{"compound": "ferroelectric t-PbZr0.5Ti0.5O3(001) (P4mm) between (001)-oriented platinum plates with no voltage across them", "system": "16 cation planes thick, ending in (Zr,Ti)O2 below and PbO above, ordered alloy, fcc Pt strained to fit the film, abrupt single-domain model, polarized toward the top interface, planes counted from the interface that the polarization points away from", "method": "r2SCAN+rVV10", "remark": "not checked against measurements", "N(EF) in cation plane 1 [per eV per cation]": 0.031, "N(EF) in cation plane 2 [per eV per cation]": 0.0027, "N(EF) in cation plane 3 [per eV per cation]": 0.00070, "N(EF) in cation plane 4 [per eV per cation]": 4.3e-05, "N(EF) in cation plane 5 [per eV per cation]": 1.4e-05, "N(EF) in cation plane 6 [per eV per cation]": 1.3e-06}
{"compound": "(0001) face of beta-Si3N4 carrying 6.0 NH2 sites and 6.0 NH sites per nm²", "system": "band of the Si-N stretch of NH2 bonded to Si (2 modes per cell) at the reacting site after the step N-H* + Si(nPr)(OMe)3 → N-Si(nPr)(OMe)2* + MeOH, lateral cell size 1.5 nm²", "method": "r2SCAN+rVV10", "remark": "not checked against measurements; the product may have lower forms", "infrared intensity I⊥ (per cell, field perpendicular to the surface plane) [km/mol]": 27}
{"compound": "intermediate in aqueous HCl cleavage of the Ta-N bond of TaO(OH)2-NHTaO(OH)2, a cluster model of an oxidised Ta nitride surface", "system": "3 further explicit waters, etchant at 1 mol/L, its parts already together, a path on which the metal first binds the new group; at this point: with the bond whole and a new group other than water on the metal", "method": "B3LYP-D4/C-PCM", "Ta–N_LG distance (LG: leaving group) [Å]": 2.203, "Ta–Cl distance to the incoming group [Å]": 2.474, "∠(new ligand–central atom–leaving group) [degrees]": 165}
{"compound": "c-BN", "system": "substitutional iron on the boron site, q = -1, 4 unpaired spins", "method": "DFT (r2SCAN)", "Fe displacement from the ideal lattice site [Å]": 0.00}
{"compound": "MoI4(g) + 4/3 Si3H8(g) → MoSi2(s) + 2 SiI2(g) + 16/3 H2(g)", "method": "ωB97M(2) with measured sublimation enthalpies and rev-vdW-DF2's formation energy of the solid", "remark": "the same calculation in ωB97M-V missed its lab check", "reaction enthalpy at 298 K [eV]": -1.57}
{"compound": "clean AlN(10-10) slab", "system": "reaction Si2H6(g) → SiH3* + SiH3* (dissociative adsorption; SiH3 goes to the N atom and SiH3 to the Al atom) at two bonded surface atoms (bare Al and bare N), periodic cell with a 1.23 nm² cross section", "method": "r2SCAN+rVV10", "remark": "other bonds change too", "zero-point correction to the activation barrier (from the start of the path) [eV]": -0.03, "ZPE(TS) − ZPE(separated reactants) [eV]": 0.02, "ΔZPE_rxn (separated reactants → product) [eV]": 0.07}
{"compound": "interstitial carbon near the interfaces of SiO2 with the two polar faces of 4H-SiC (model 3)", "system": "4.9 Å into the amorphous SiO2 from interface 1, the Si face, (0001), of 4H-SiC against SiO2, bonded to 1 O + 1 Si at charge +2, bonded to 1 O + 2 Si at charge -1, Fermi level at the VBM of 4H-SiC, against graphite", "method": "HISS", "remark": "one site in one model; includes a wider rearrangement of the stack; the defect moves or rebonds away from this site; not converged with the cell's size; its depth differs with its charge; not checked against measurements", "E_form(q = +2) [eV]": 3.85}
{"compound": "polar o-ZrO2 with 6.25% of the cations replaced by Ga and 1.56% of the O sites left vacant as compensation", "system": "(111) thin film, -1% epitaxial strain, one Zr30Ga2O63 SQS supercell, lowest unconstrained path found for ferroelectric switching of 32 f.u.", "method": "HSE06 on r2SCAN+rVV10 geometries", "remark": "not checked against measurements; the polar phase is strongly distorted", "polarisation switching barrier [meV per formula unit]": 16.1}
{"compound": "InP", "space_group": "F-43m, cubic", "system": "ordered alloy with Al on 1 of 8 In sites, In7AlP8 (F-43m), uncharged cell, stretched in the [111] direction with all other strains free to relax", "method": "DFT (PBEsol)", "true axial stress σt under 15% tensile strain [GPa]": 12.7, "true axial stress σt under 17.5% tensile strain [GPa]": 12.9, "true axial stress σt under 18.8% tensile strain [GPa]": 12.8, "true axial stress σt under 20% tensile strain [GPa]": 12.3}
{"compound": "SiO2/Si(001)", "system": "O atom (bonded to 2 Si at 1.60 to 1.73 Å with an angle of 137°; 3.7 Å from the defect's centre; 0.2 Å into the amorphous SiO2 from the interface) at a regular Si-Si bond with added H (charge -1; 0.3 Å into the amorphous SiO2 from the interface) in a stack", "method": "PBEsol ΔSCF on HSE06 geometries", "remark": "atoms' shifts narrowly missed their lab check; one small model of the interface; the passivant doesn't stay bonded at the defect", "O 1s XPS peak shift toward higher binding energy from the average position inside the amorphous SiO2 before the defect is introduced [eV]": -2.14, "O 1s initial-state shift with respect to the average binding energy in the interior of the amorphous SiO2 without the defect [eV]": -0.88, "O 1s final-state shift, referenced to the mean peak position in the interior of the pristine amorphous SiO2 [eV]": -1.26}
{"compound": "CW2", "space_group": "P-31m, trigonal", "system": "vacancy-mediated migration of calcium, substitutional on the W site, paired with V_W", "method": "RPBE on r2SCAN geometries", "remark": "not checked against measurements; activation energies built on it missed their lab check", "diffusion barrier along [001] [eV]": 3.42, "upper bound on the 3D migration barrier [eV]": 3.56, "highest transition-state energy among the impurity hops, referenced to the ground-state impurity–vacancy complex [eV]": 1.66}
{"compound": "anatase O2Ti", "system": "substitutional bismuth on the titanium site, overall spin moment 0 μB when the defect charge is +1, 1 μB when it is 0", "method": "DFT (r2SCAN)", "remark": "one charge is never the lowest (negative U)", "offset ΔQ of the potential energy curve minima for charge states +1 and 0 [amu^½ Å]": 1.37, "ΔR_max between charge states +1 and 0 [Å]": 0.11}
{"compound": "HfO2 (amorphous, 6.7 surface F per nm²)", "system": "O atom (bonded to H and C, and to Hf of the surface; donating an H bond to O) of intact adsorbed hexafluoroacetylacetone (enol), surface coverage 0.84 nm⁻²", "method": "HSE06 ΔSCF on r2SCAN+rVV10 geometries", "remark": "not checked against measurements; one small patch, and a learned potential made the glass; the surface is metastable, as it has a lower form; a bond of the surface opens", "core-electron binding-energy shift of O 1s relative to O bonded to H and C in Hhfac vapour [eV]": -0.76}
{"compound": "Ir(PF3)4 adsorbed on N-precovered Ir(111) with 3.7 N atoms per nm²", "system": "simulation cell of 1.61 nm² in the surface plane", "method": "RPBE//rev-vdW-DF2", "remark": "the same calculation in rev-vdW-DF2 missed its lab check on clean surfaces; an adsorbed state may be short-lived", "E_form using solid Ir and HF, PH3 and H2 gases as references [eV]": -4.39}
{"compound": "glassy GeSe2", "system": "one HF molecule, at the saddle point of the hop through one cell's limiting aperture, centered 2.47 Å from the closest atom of the undeformed glass, nearest contact H–Se 2.36 Å", "method": "r2SCAN+rVV10", "remark": "a learned potential made the glass; what the saddle joins is unconfirmed; the top is approximate, as no saddle converged", "net Bader charge on the molecule [e]": -0.09, "intramolecular bond distance [Å]": 0.949, "maximum host-atom displacement [Å]": 0.81, "ΔE_strain of the amorphous host [eV]": 0.17}
{"compound": "AlY", "space_group": "Cmcm, orthorhombic", "system": "randomly placed Al vacancies, defect-to-lattice-site ratio 6.2:100, corresponding to 12% of the aluminum positions", "method": "DFT (PBEsol)", "remark": "even the perfect host changes shape in PBEsol, so it may not keep this structure; many defects may have changed form on relaxing; a cell changed shape, which a film might not allow; not fully relaxed", "DOS at EF [states/(eV atom)]": 0.98}